Simulation summary

1. Ni2Pt3 in I4/mmm, double counting: fixed, bands: pbesol, kelvin: 600: PBEsol+DMFT at 600 K with a fixed double counting, paramagnetic paramagnet's gap by DMFT 0.0 eV, mass enhancement by DMFT 1.48, electronic heat capacity coefficient γ by DMFT, per formula unit 33.4 mJ/(mol K²), paramagnet's largest lasting local moment along one axis by DMFT 0.35 μB, largest instantaneous local moment along one axis by DMFT 1.07 μB
2. As₈Ga₆PbZn in F-43m: DFT (r2SCAN) formation energy -0.35 eV/atom
3. FeAgAl2 in P4/mmm: DFT (r2SCAN) volume 14.0 Å³/atom
4. Li₃Sb in Fm-3m, compare: structure: RPBE against the same structure relaxed again energy in RPBE above the lower structure in its try's report 6 meV per atom
5. AlAs₃V₂ in P3m1: r2SCAN+rVV10 net magnetic moment 0.00 μB/atom
6. Ba₄O₁₂Os₃ in R-3m, double counting: following, bands: r2scan, kelvin: 600: r2SCAN+DMFT at 600 K, paramagnetic paramagnet's gap by DMFT 0.0 eV, instantaneous local moment by DMFT 2.04 μB
7. IrLiMn₂Pt₂ in P4/mmm: DFT (r2SCAN) density 13.77 g/cm³, energy above competing phases 203 meV/atom, cohesive energy 4.84 eV/atom, states at Fermi level 0.43 per eV per atom
8. CuNi₂Pd₃ in P-3m1: DFT (r2SCAN) volume 13.2 Å³/atom
9. ordered Mg₀.₂₅Zn₀.₇₅S in P-43m: DFT (r2SCAN) density 3.56 g/cm³, energy above competing phases 19 meV/atom, cohesive energy 3.38 eV/atom
10. O₄Sc₂Sn in P2₁/c: r2SCAN+rVV10 density 4.66 g/cm³, energy above competing phases 55 meV/atom, cohesive energy 6.49 eV/atom
11. NbFeNiAs in P42/mmc: r2SCAN+rVV10 formation energy -0.23 eV/atom
12. Co₇Cr₃Ga₆ in R-3m: DFT (r2SCAN) largest atomic moment 2.29 μB, magnetisation 0.30 T, size of the spin polarisation at Fermi level 72 %
13. Mn₃P₂S₇ in P3m1: r2SCAN+rVV10 volume 22.2 Å³/atom
14. CoCuSe₂ in Cm: DFT (r2SCAN) shear modulus 18 GPa, Young's modulus 50 GPa
15. GeTaWS7 in P1: r2SCAN+rVV10 density 4.90 g/cm³, energy above competing phases 71 meV/atom, cohesive energy 4.94 eV/atom, states at Fermi level 0.20 per eV per atom
16. AgF₄Li in C2/m: DFT (r2SCAN) net magnetic moment 0.00 μB/atom